First-principles data

According to ωB97M-V//ωB97X-D3(BJ), dissociative ionization of gaseous InCl(PH₃) by electron impact to give InCl + PH₃⁺ + 2 e⁻ (remark: not checked against measurements) has a thermodynamic threshold energy at 0 K of 10.01 eV.
According to CCSD(T)//ωB97X-D3(BJ), the gas-phase dissociation SnFCl → SnCl + F (remark: not checked against measurements) has a bond strength (BDE, 0 K) of 5.11 eV.
At the HSE06 on r2SCAN geometries level, the coherent twin boundary on (111) in ZnS (F-43m) (a rotation twin, under 3% compressive strain along the plane's normal, counting the work against that constant stress) shows a potential energy offset for electrons across the fault, cation-face side minus anion-face side of 0.019 eV.
At the r2SCAN+rVV10 level, the 180° domain wall parallel to (213̄0) in Al₀.₉₅₄B₀.₀₄₆N (wurtzite, P6_3mc) (an IDB* with a kink every 2½ cells, whose step moves those kinks, one random arrangement of 216 sites) shows a single-domain lattice parameter a of 3.080 Å and a lattice parameter c of a single domain of 4.937 Å.
According to GGA-PBEsol, YNi₄Si (Cmmm) (with the a axis shorter than b) has a unit-cell edge length a of 4.9958 Å, a unit cell dimension b of 8.0854 Å and a c lattice constant of 3.900 Å.
At the LAK ΔSCF on r2SCAN geometries level, an O atom (neighbours Zn at 2.08 Å (which has 4 O), In at 2.09 Å (6 O), In at 2.11 Å (5 O), In at 2.21 Å (6 O)) in amorphous 4:1:1 indium-gallium-zinc oxide (defect-free, quenched sample 3) (remark: not checked against measurements; a learned potential made the glass) shows an O 1s XPS binding energy shift vs. the mean over O atoms in the defect-free film of 0.12 eV.
At the HSE06 on r2SCAN geometries level, an O atom (bonded to 1 Ga and 2 Zn; to 1 In, 1 Ga and 1 Zn without the defect; 1.55 Å from the defect) at interstitial H (charge -1; as a hydroxyl; nearest metals Ga at 2.5 Å, Zn at 2.6 Å, Zn at 2.7 Å, In at 2.7 Å and Zn at 2.8 Å) in non-crystalline InGaZnO₄ formed by cooling at 270 kelvin per picosecond (remark: such values missed their lab check; a learned potential made the glass; it may ionize in a larger cell; metals trap two of the electrons, and in HSE06 such forms are almost never as stable as charge +1; includes a lasting rearrangement of the glass) shows an electric quadrupole coupling constant C_Q of the O-17 nucleus of -4.51 MHz.
At the r2SCAN with HSE06 band edges level, the point defect Nb(Ge) in GeSi₃ (P4̄m2) (an ordered alloy) (remark: a charge may not be stable; such peaks were too low in GaN; this method missed its lab check on levels) shows an E_em (radiative h⁺ capture, initial charge -1) of 0.47 eV.